Simulation summary

Compound; Symmetry; Theory; Remark; Result; measured
wolframite-type MnMoO4; -; HSE06+D3; "D3 may have made this false; of the electrons alone, at long wavelengths"; "n 2.33; optical anisotropy Δn 0.216"; MnMoO4 (C2/m): refractive index = 2.11 (mean index, strongly birefringent)
α-Sn; Fd-3m; BLYP; -; "C33 45.8 GPa; C44 22.9 GPa; C66 22.9 GPa"; C44 = 36.2 GPa (gray tin)